Computed values

beta-Ga2O3 (C2/m), Re on Ga's site, charge +3, spin 1/2, on the Ga site with 6 O at a mean 2.00 Å, about Cs symmetry, nucleus: Ga with 4 O at 1.81 to 1.92 Å, 3.42 Å from the atom with the most spin, mean of 2 alike by HSE06 => e²qQ/h for ⁶⁹Ga 37.1 MHz, nuclear quadrupole coupling asymmetry η 0.13, site spin magnetisation (Voronoi-cell integration) 0.007 electrons, local s-channel spin population (PAW-sphere projection) 0.003 electrons, p-projected spin magnetization within the atom's PAW sphere 0.006 electrons, d contribution to the site's PAW-sphere spin magnetisation 0.002 electrons
amorphous In-Ga oxide (In:Ga = 2:1), O atom (bonded to 3 In; 2.78 Å from the defect) at an O vacancy (charge 0; the missing O was bonded to 3 In; nearest metals In at 1.6 Å, In at 1.9 Å, In at 2.3 Å, In at 3.3 Å and In at 3.5 Å) by r2SCAN (remark: not checked against measurements; a learned potential made the glass; with the core hole its sign may differ) => initial-state oxygen 1s core-electron binding energy minus its mean value in the film without defects -0.08 eV, ΔEB(O 1s, initial state) with respect to the same site in the defect-free cell -0.01 eV
amorphous In-Zn-O with In:Zn = 1:1, O atom (bonded to 4 Zn; 3.60 Å from the defect) at interstitial H (charge -1; as a hydroxyl; nearest metals Zn at 2.5 Å, Zn at 2.5 Å, In at 2.6 Å, In at 2.9 Å and In at 3.1 Å) by r2SCAN (remark: such values missed their lab check; a learned potential made the glass; it may ionize in a larger cell; metals trap two of the electrons, and in HSE06 such forms are almost never as stable as charge +1; includes a lasting rearrangement of the glass; the sign means little, as η is near 1) => ¹⁷O quadrupolar coupling constant C_Q 1.81 MHz, asymmetry parameter of the nuclear quadrupole interaction 0.90
amorphous In-Ga-Zn oxide (In:Ga:Zn = 2:3:1), O atom (bonded to 1 In, 1 Ga and 1 Zn; 3.06 Å from the defect) at an O vacancy (charge 0; the missing O was bonded to 2 In, 1 Ga and 1 Zn; nearest metals In at 1.9 Å, Ga at 2.2 Å, Zn at 2.4 Å, In at 2.8 Å and Ga at 3.5 Å) by r2SCAN (remark: not checked against measurements; a learned potential made the glass; with the core hole its sign may differ) => initial-state oxygen 1s core-electron binding energy minus its mean value in the film without defects -0.84 eV, ΔEB(O 1s, initial state) with respect to the same site in the defect-free cell 0.16 eV
the reaction Ni(EtCp)2* → Ni(EtCp)* + (EtCp)* on Al/Ni-terminated NiAl(110) precovered with 4.9 C2H5 per nm², 1.64 nm² cell by RPBE//rev-vdW-DF2 (remark: only an estimate, as no saddle converged) => apparent activation energy relative to the gas-phase reactant 3.35 eV
gas-phase protolysis Ta((CH3)3CN)(N(CH3)2)3 + H2O2 → Ta((CH3)3CN)(N(CH3)2)2(OOH) + HN(CH3)2 by ωB97M-V//ωB97X-D3(BJ) => Eckart κ(T) for the highest transition state at T = 100 °C 1, Eckart κ(T) for the highest transition state at T = 200 °C 1, Eckart κ(T) for the highest transition state at T = 300 °C 1, Eckart κ(T) for the highest transition state at T = 400 °C 1
monoclinic HfO2 (P21/c), Al on Hf's site next to Ti on Hf's site, charge 0, spin 1/2, about C1 symmetry, nucleus: Hf with 7 O at 2.04 to 2.26 Å, 3.65 Å from the atom with the most spin by HSE06 (remark: a lower, rearranged state exists; the isotropic part lacks core polarization) => ¹⁷⁷Hf principal hyperfine coupling constant (smallest in magnitude) -1.09 MHz, principal component of A(¹⁷⁷Hf) with the second-largest magnitude -1.19 MHz, ¹⁷⁷Hf HFC principal value Aii (greatest in magnitude) -1.32 MHz
zinc blende GaN with Zn on 12.5% of the cation sites and W on 4.17% of the cation sites, stress-free, one quasi-random Ga40Zn6W2N48 cell by HSE06 on r2SCAN+rVV10 geometries (remark: not checked against measurements) => VBM position with the wurtzite VBM as zero, anion-aligned 0.02 eV, E_CBM − E_CBM(wurtzite), aligned at the anions -0.15 eV
pristine Si(001)(2×1), gain peak (mostly the antisymmetric N-H stretch of NH2 bonded to Ge) in the infrared difference spectrum (after less before, reacting groups only, field normal to the surface, 20 cm-1 line width) of the step NH3(g) → NH2* + H* (at neighbouring atoms of two dimers in one row (bare Ge and bare Ge)), 2.4 nm² cell by r2SCAN+rVV10 (remark: not checked against measurements; the product may have lower forms) => integrated absorption intensity A gained per cell, as for one IR line of equal height 2.2 km/mol
GeSe in the amorphous state, reaction Ge-Ge + HF → Ge-F + H-Ge of one molecule with one Ge-Ge bond, at one 2.59 Å bond picked for a low transition state, with the attacked Ge bonded to 2 Se and 1 Ge, and the leaving Ge to 3 Se and 1 Ge at angles of 107°, 116° and 122° to the bond by PBE0-D3(BJ) on r2SCAN+rVV10 geometries (remark: barely checked against measurements; a learned potential made the glass; probably about 0.2 eV too low, to judge by coupled cluster on molecules) => energy of the transition state with respect to the separated reactants (free molecule and glass) 0.64 eV, reaction barrier measured from the molecule's most stable state beside the bond 0.70 eV
bare GaN(11-20) surface, neutral As atom on N's site, 1.14 nm² cell by RPBE//r2SCAN+rVV10 (remark: r2SCAN+rVV10 missed its lab check) => surface segregation energy from the fifth atomic layer (negative if favorable) -3.57 eV, segregation energy from the fifth to the second atomic layer (negative if favourable) -0.60 eV, segregation energy E_seg in the third atomic layer relative to the fifth (negative if favourable) -0.33 eV, E_seg, L5 → L4 (negative if favorable) -0.07 eV
cleavage of the Si–N bond of the silicon nitride cluster model Si(NH2)3-NH2 by H3PO4 in aqueous solution, 1 further explicit water, etchant at 1 mol/L, associative path by ωB97M-V/SMD//B3LYP-D4 (remark: this method missed its lab check) => Gibbs free energy of the reactant complex relative to the separated reactants at 25 °C -24.4 kJ/mol, relative Gibbs energy of TS1 (Si-O bond forming and H transfer, 25 °C, separated reactants taken as zero) -4.5 kJ/mol, G_rel of the intermediate (adduct, 25 °C, separated reactants as reference) -89.7 kJ/mol, ΔG‡(TS2) with respect to the separated reactants for Si–N bond scission at 25 °C -52.1 kJ/mol, Gibbs energy ΔG of the post-reactive complex relative to the reactants at infinite separation (25 °C) -127.0 kJ/mol